r²SCAN predicts that tetragonal Sc2ZrZnC (space group P4/mmm) has a mean interband ε2 from 800 to 2500 nm of 18.
r²SCAN predicts that monoclinic Pt3CuSn (space group C2/c) has a mean interband ε2 from 800 to 2500 nm of 32.
r²SCAN gives LaMnNiSi2 (space group I-4m2) a mean interband ε2 from 800 to 2500 nm of 19.
r²SCAN gives hexagonal ScTi5 (space group P-62m) a mean interband ε2 from 800 to 2500 nm of 38.
r²SCAN gives orthorhombic Sc2Rh5Sn (space group Pbam) a mean interband ε2 from 800 to 2500 nm of 38.
r²SCAN gives tetragonal Sc2PdGe2 (space group P4/mbm) a mean interband ε2 from 800 to 2500 nm of 24.
r²SCAN predicts that hexagonal Au7Ga3 (space group P63mc) has a mean interband ε2 from 800 to 2500 nm of 50.
r²SCAN predicts that tetragonal La2Ir3PtAl4 (space group P-4m2) has a mean interband ε2 from 800 to 2500 nm of 32.
r²SCAN gives TaV2 (space group P63/mmc) a mean interband ε2 from 800 to 2500 nm of 48.
r²SCAN gives tetragonal BaCu6P2 (space group P4/mmm) a mean interband ε2 from 800 to 2500 nm of 13.
r²SCAN predicts that tetragonal NbRh4Zn3 (space group P4/mmm) has a mean interband ε2 from 800 to 2500 nm of 28.
r²SCAN gives tetragonal Y2Pt3CuSn4 (space group P-4m2) a mean interband ε2 from 800 to 2500 nm of 23.